Computed values

## SnIrLa3 (Pnma, orthorhombic), (121) slab
DFT-r2SCAN results
remark: perhaps lowered by a distortion
surface energy: 0.8 J/m2

## Al6Zn3La2 (P-62m, hexagonal), (21-31) slab
DFT-r2SCAN results
surface energy: 1.3 J/m2

## Pd2BiO4 (P-1, triclinic), (001) slab
DFT-r2SCAN results
surface energy: 1.1 J/m2

## scheelite HfGeO4, (001) slab
DFT-r2SCAN results
surface energy: 1.2 J/m2

## AlInZnSe4 (I-4, tetragonal), (101) slab
DFT-r2SCAN results
remark: may be polar
surface energy: 0.5 J/m2

## Sn2TiO4 (P42/mbc, tetragonal), (100) slab
DFT-r2SCAN results
surface energy: 0.3 J/m2

## W4Nb (R-3m, rhombohedral), (12-35) slab
DFT-r2SCAN results
surface energy: 3.6 J/m2

## orthorhombic Ca2Si, (011) slab
r2SCAN+rVV10 results
surface energy: 0.9 J/m2

## BeCu2SiS4 (I-42m, tetragonal), (112) slab
DFT-r2SCAN results
surface energy: 0.6 J/m2

## Al3Sc7 (Immm, orthorhombic), (013) slab
DFT-r2SCAN results
surface energy: 1.4 J/m2

## Al3Fe12Cr2Dy2 (R-3m, rhombohedral), (10-11) slab
DFT-r2SCAN results
surface energy: 1.8 J/m2

## ordered Cd0.75Zn0.25Se (P-43m, cubic), (331) slab
r2SCAN+rVV10 results
surface energy: 0.6 J/m2

## TaNbW2S8 (Pmm2), (010) surface
DFT-r2SCAN results
surface energy: 0.0 J/m2

## Al7Au3Ho (R-3c, rhombohedral), (01-12) slab
r2SCAN+rVV10 results
surface energy: 1.6 J/m2

## V13Re2 (P-1), (001) surface
DFT-r2SCAN results
surface energy: 2.9 J/m2

## D019 InNi3, (10-10) slab
DFT-r2SCAN results
surface energy: 1.4 J/m2

## KHgO3C3N3 (Pnma, orthorhombic), (111) slab
DFT-r2SCAN results
surface energy: 0.1 J/m2

## Al3RhTb2 (R-3m, rhombohedral), (01-12) slab
DFT-r2SCAN results
surface energy: 1.5 J/m2

## L12 Mn3Sb, (221) slab
DFT-r2SCAN results
surface energy: 1.1 J/m2

## InHg2AgSe4 (I-42m, tetragonal), (101) slab
r2SCAN+rVV10 results
remark: perhaps lowered by a distortion
surface energy: 0.3 J/m2

## Sn4PbTe5 (I4/mmm, tetragonal), (112) slab
r2SCAN+rVV10 results
surface energy: 0.3 J/m2

## GaSc4S3 (R-3m, rhombohedral), (01-18) slab
DFT-r2SCAN results
surface energy: 0.8 J/m2

## TaFeGe (Pnma), (112) surface
DFT-r2SCAN results
surface energy: 1.9 J/m2

## ZrTm4N5 (C2/m, monoclinic), (101) slab
DFT-r2SCAN results
surface energy: 1.4 J/m2